[optB88-vdW//r²SCAN+rVV10] clean Mo(110), reaction [C5H7O2]* + Mo(C6H6)2 → [C5H7O2]Mo(C6H6)* + C6H6 at a full inhibitor layer of acetylacetone (enol) (bound by Hacac → C5H7O2* + ½ H2; 3.3 per nm²), 1.54 nm² cell (remark: not checked against measurements; a structure isn't fully relaxed; the separated products may be too high): reaction energy from the separated reactants to the separated products = 1.73 eV
[rev-vdW-DF2//r²SCAN+rVV10] clean Ru(0001), reaction [C5H14NSi]* + Hf(OiPr)4 → OiPr* + [C5H14NSi]Hf(OiPr)3* (Hf(OiPr)4 = tetraisopropoxohafnium) at a full inhibitor layer of (dimethylamino)trimethylsilane (bound by SiMe3(NMe2) → SiC5H14N* + ½ H2; 1.9 per nm²), 1.57 nm² cell (remark: not checked against measurements): reaction energy to the adsorbed products, relative to the separated reactants = 0.51 eV
[rev-vdW-DF2 on r²SCAN+rVV10 geometries] amorphous SiO2 of ordinary density, built by bond switching, reaction Si-O + HF → Si-F + H-O of one molecule with one Si-O bond, at one 1.62 Å bond picked as typical, with the attacked Si bonded to 4 O, and the leaving O to 2 Si at an angle of 157° to the bond (remark: the same calculation in r2SCAN+rVV10 missed its lab check on reaction energies; the glass is a bond-switching model): ΔEr with respect to the isolated gas molecule and the empty glass host (exothermic if < 0) = 0.14 eV